When AuScS₂ in R-3m, No. 166 is calculated with DFT-r2SCAN, the crystal density is 5.59 g cm⁻³, the signed distance to the hull of all other phases (positive above) is 24 meV per atom and the cohesion energy is 4.73 eV per atom.
When Ti2C in R-3m is calculated with DFT-r2SCAN, the crystal density is 4.52 g cm⁻³, the signed distance to the hull of all other phases (positive above) is 20 meV per atom, the cohesion energy is 6.39 eV per atom and the electronic density of states at the Fermi level N(E_F) is 0.67 per eV per atom.
When PbCu₂TeSe₂ in Imm2, No. 44 is calculated with DFT-r2SCAN, the crystal density is 6.58 g cm⁻³, the signed distance to the hull of all other phases (positive above) is 102 meV per atom and the electronic density of states at the Fermi level N(E_F) is 0.61 per eV per atom.
We ran r2SCAN+rVV10 on Rb₃TlAu₆Se₅ in P31m, No. 157 and found that its crystal density is 7.46 g cm⁻³, its signed distance to the hull of all other phases (positive above) is 32 meV per atom and its cohesion energy is 3.29 eV per atom.
When CdZrBr₆ in P-31c, No. 163 is calculated with r2SCAN+rVV10, the crystal density is 4.58 g cm⁻³, the signed distance to the hull of all other phases (positive above) is 6 meV per atom and the cohesion energy is 3.40 eV per atom.
We ran DFT-r2SCAN on Ba₂Fe₆O₁₁ in Pnnm, No. 58 and found that its crystal density is 4.94 g cm⁻³, its signed distance to the hull of all other phases (positive above) is 16 meV per atom and its cohesion energy is 5.37 eV per atom.
We ran r2SCAN+rVV10 on TaReSi in Pnma, No. 62 and found that its crystal density is 14.55 g cm⁻³, its signed distance to the hull of all other phases (positive above) is 101 meV per atom, its cohesion energy is 7.50 eV per atom and its electronic density of states at the Fermi level N(E_F) is 0.52 per eV per atom.
We ran DFT-r2SCAN on TiAs2-type hafnium diantimonide and found that its crystal density is 9.61 g cm⁻³, its signed distance to the hull of all other phases (positive above) is -5 meV per atom, its cohesion energy is 4.29 eV per atom and its electronic density of states at the Fermi level N(E_F) is 0.16 per eV per atom.
We ran DFT-r2SCAN on ErNi₃Al₉ in R32, No. 155 and found that its crystal density is 4.75 g cm⁻³, its signed distance to the hull of all other phases (positive above) is -26 meV per atom and its electronic density of states at the Fermi level N(E_F) is 0.17 per eV per atom.
When Y₂Pt₉Ge₃ in C2/c, No. 15 is calculated with DFT-r2SCAN, the crystal density is 15.23 g cm⁻³, the signed distance to the hull of all other phases (positive above) is 12 meV per atom, the cohesion energy is 5.90 eV per atom and the electronic density of states at the Fermi level N(E_F) is 0.34 per eV per atom.
When Sc₄TeS₂ in Pnma, No. 62 (no spin) is calculated with DFT-r2SCAN, the crystal density is 4.31 g cm⁻³, the cohesion energy is 5.06 eV per atom and the electronic density of states at the Fermi level N(E_F) is 0.507 per eV per atom.
When Th5PSe4 in C2/m is calculated with DFT-r2SCAN, the crystal density is 9.60 g cm⁻³, the signed distance to the hull of all other phases (positive above) is 2 meV per atom, the cohesion energy is 6.07 eV per atom and the electronic density of states at the Fermi level N(E_F) is 0.68 per eV per atom.
We ran r2SCAN+rVV10 on Gd3GaO in Pm-3m and found that its crystal density is 8.73 g cm⁻³, its signed distance to the hull of all other phases (positive above) is 35 meV per atom, its cohesion energy is 5.27 eV per atom and its electronic density of states at the Fermi level N(E_F) is 0.40 per eV per atom.
We ran DFT-r2SCAN on Ag2HgGeTe2S2 in P1 and found that its crystal density is 6.13 g cm⁻³, its signed distance to the hull of all other phases (positive above) is 46 meV per atom and its cohesion energy is 2.76 eV per atom.
We ran r2SCAN+rVV10 on PdHfF₆ in R-3, No. 148 and found that its crystal density is 5.86 g cm⁻³, its signed distance to the hull of all other phases (positive above) is 60 meV per atom and its cohesion energy is 5.11 eV per atom.
When As₄SeS₂ in R-3m, No. 166 is calculated with r2SCAN+D4, the crystal density is 4.77 g cm⁻³, the signed distance to the hull of all other phases (positive above) is 96 meV per atom and the electronic density of states at the Fermi level N(E_F) is 0.01 per eV per atom.
When InSbTe₃ in R3m, No. 160 is calculated with r2SCAN+rVV10, the crystal density is 6.40 g cm⁻³ and the cohesion energy is 2.85 eV per atom.
We ran r2SCAN+rVV10 on ZnSO₄ (zinc sulphate) in F-43m, No. 216 and found that its crystal density is 2.28 g cm⁻³, its signed distance to the hull of all other phases (positive above) is 151 meV per atom and its cohesion energy is 4.13 eV per atom. Experimentally, ZnSO4 (Pnma) has a density of 3.8 g/cm³ and a cohesive energy of 2389 kJ/mol, or 4.1267 eV per atom (atomisation enthalpy at 298 K).
We ran DFT-r2SCAN on La5V3O7S6 in Pmmn and found that its crystal density is 5.45 g cm⁻³, its signed distance to the hull of all other phases (positive above) is -17 meV per atom, its cohesion energy is 6.19 eV per atom and its electronic density of states at the Fermi level N(E_F) is 0.31 per eV per atom.
We ran HSEsol on CoTe₇Se₈O₃₂ in P1, No. 1 and found that its crystal density is 4.76 g cm⁻³ and its signed distance to the hull of all other phases (positive above) is 45 meV per atom.
We ran DFT-r2SCAN on Ag₂CuAsS₄ in I-4, No. 82 and found that its crystal density is 4.77 g cm⁻³, its signed distance to the hull of all other phases (positive above) is 13 meV per atom and its cohesion energy is 3.23 eV per atom.
We ran DFT-r2SCAN on Ti₆Co₅ in Cmmm, No. 65 and found that its crystal density is 6.26 g cm⁻³, its signed distance to the hull of all other phases (positive above) is 101 meV per atom, its cohesion energy is 4.97 eV per atom and its electronic density of states at the Fermi level N(E_F) is 0.70 per eV per atom.
We ran DFT-r2SCAN on Ta6Ni16Ge7 in Fm-3m and found that its crystal density is 11.58 g cm⁻³, its signed distance to the hull of all other phases (positive above) is -12 meV per atom, its cohesion energy is 5.52 eV per atom and its electronic density of states at the Fermi level N(E_F) is 0.62 per eV per atom.
When Ag₃BiSe₃ in R3c, No. 161 is calculated with DFT-r2SCAN, the crystal density is 7.29 g cm⁻³, the signed distance to the hull of all other phases (positive above) is 28 meV per atom and the cohesion energy is 2.85 eV per atom.